Computed values

1. pristine CaO(100) surface, top Ca atom (originally bonded to 5 O) carrying 2 Cl and 1 TMEDA (the surface has 2 H on its O atoms; TMEDA = tetramethylethylenediamine), 1.37 nm² supercell: r²SCAN+rVV10 (remark: a state may be metastable) Bader charge of the Ca atom 1.56 e, total Bader charge of the ligands -1.69 e, outward displacement of the Ca atom 1.43 Å, length of the Ca atom's shortest bond to the surface 2.25 Å, number of the Ca atom's remaining bonds to the surface 2
2. As2Se3 (space group C2/m), Ca on As's site, on the 4i site with 6 Se neighbours at a mean 2.68 Å: r²SCAN+rVV10 Bader charge of the Ca atom (defect charge -1) 1.43 e